DFT results

1. wurtzite GaN [P63mc], vacancy of Ga next to a vacancy of N, charge +2, spin 1, about Cs symmetry, nucleus: Ga with 4 N at 1.89 to 1.98 Å, 3.29 Å from the atom with the most spin, mean of 2 alike: HSE (remark: the isotropic part lacks core polarization) gallium-69 hyperfine parameter along the principal axis of weakest coupling -9.82 MHz, ⁶⁹Ga principal hyperfine coupling constant (second largest in magnitude) -10.5 MHz, gallium-69 hyperfine parameter along the principal axis of strongest coupling -11.0 MHz